Computed values

Within DFT-PBEsol, InBr (Cmcm) (-4.5% biaxial strain in the (010) plane, other dimensions held) (remark: doubtful) is found to have an energy relative to the unstrained cell of 27.19 meV/atom.
trigonal Hg3 Se4 Te2 Zn3 (P3m1) ((0001) in-plane biaxial strain of +3%, no out-of-plane cell relaxation) was studied in SOGGA, where its energy relative to the unstrained cell equals 16.36 meV/atom and its mean in-plane stress, positive in tension equals 3.124 GPa.
Within DFT-PBEsol, orthorhombic ordered W0.6Mo0.4 (Fmmm) (uniaxial [001] strain of +1.5%, laterally clamped) (remark: doubtful) is found to have an energy relative to the unstrained cell of 5.103 meV/atom.
Within PET-MAD-S 1.6 (machine-learned potential), rhombohedral Pd3 Si4 (R-3m) ((0001) in-plane biaxial strain of +2.4%, no out-of-plane cell relaxation) is found to have an energy relative to the unstrained cell of 16.23 meV/atom and a mean in-plane stress, positive in tension of 6.467 GPa.
monoclinic ordered CdSe0.75Te0.25 (Cm) ((100) plane strained biaxially by +2.4%) was studied in Stillinger-Weber (force field), where its energy relative to the unstrained cell equals 10.43 meV/atom and its mean in-plane stress, positive in tension equals 2.317 GPa.
Within MACE-MPA-0 (machine-learned potential), tetragonal Cu5 In1 Zn4 (P4/mmm) (under uniaxial strain of +0.8% in the [110] direction) is found to have an energy relative to the unstrained cell of 0.271 meV/atom and a uniaxial stress, positive in tension of 0.783 GPa.
orthorhombic ordered Sn0.1Ge0.1Si0.8 (Imm2) (under uniaxial strain of +2% in the [001] direction) was studied in GFN1-xTB (tight binding), where its energy relative to the unstrained cell equals 2.201 meV/atom and its uniaxial stress, positive in tension equals 1.558 GPa.
Within PET-OMAD-S (machine-learned potential), trigonal In3 N2 Sb1 (P31m) (under uniaxial strain of +2% in the [0001] direction) is found to have an energy relative to the unstrained cell of 3.366 meV/atom and a uniaxial stress, positive in tension of 2.460 GPa.